* SnSiCS, free-standing 2D crystal, 2L, θ = 180°, Sn atop S: PBE+D3(BJ) (remark: doubtful: the gap is so narrow that the bands may be crossed or inverted) computed direct band gap 0.356 eV
* monoclinic Cu2PtNiCo4 in P2/m, #10, 2:2 superlattice: PBEsol ρ 11.26 g/cm3, mean nearest-neighbour (NN) spacing 2.479 Å, lattice parameter a 4.309 Å, b-axis length 2.556 Å, c-axis lattice parameter 16.56 Å, angle between the a and c axes of the conventional cell 94.03 degrees